## monoclinic ZrTi2SnS8 [P2/m], V_S⁰ (site 3 of 4), simulation box of 24 atoms
GFN1-xTB (tight binding) results
remark: doubtful: it relaxed to a cell whose proportions differ from the given one's by over 8%
calculated E_LUMO − E_HOMO: 0.000 eV

## orthorhombic Zr3TiFe2As3 [Amm2]
PBEsol results
B0: 161 GPa

## tetragonal ordered CdS0.2Se0.8 [I-4m2]
PBEsol results
softest optical mode frequency at q = 0 (negative if unstable): 34.37 cm^-1

## orthorhombic Pd4Ag [Immm], (001) slab, 20.8-Å-thick slab
PBEsol results
work function Φ: 5.08 eV

## monoclinic AlInGa6Te6S2 [Cm]
PET-OMat-S+D3(BJ) (machine-learned potential) results
shear modulus (VRH average): 16.52 GPa
Young's modulus (Voigt–Reuss–Hill average): 41.33 GPa
highest Γ-point phonon frequency of the simulation cell: 374.5 cm^-1
alloy formation enthalpy from the P3m1 parent compounds InGa3Te3S and AlGa3Te3S: -8.631 meV per atom
Poisson's ratio (Voigt–Reuss–Hill average): 0.251

## tetragonal VRhNiZn [P4mm], (110) slab, 7.7-Å-thick slab
SCAN+rVV10 results
work function Φ: 4.96 eV

## pyrite-type IrO2, Br_O, 12.5% Br doping
r2SCAN results
cell length a: 5.077 Å
doped-site bond distance d_avg, averaged over the 3 nearest neighbours: 2.271 Å
change in cell volume per atom: 12.24 %

## Cs3H2F [Immm], (001) surface, 6.5 Å film
HSE06 results
IP: 3.42 eV

## tetragonal Ni3Cu [P4/mmm], (110) slab, 7.0-Å-thick slab
r2SCAN results
magnetic moment per atom: 0.52 μB per atom

## Ta2Nb2C3, (11-20)-oriented slab, ~8 Å thick, indexed on the ordered crystal's axes, outermost Ta replaced by Ti
PBEsol results
work function Φ: 3.48 eV

## monoclinic Cu2ZnGeSe3Te [Cm]
r2SCAN results
electronic density of states near the Fermi level (within about 0.4 eV): 0.101 states/eV per atom

## tetragonal TlCuS [P4/nmm], two-dimensional structure, N = 2 layers
HSEsol results
IP: 3.50 eV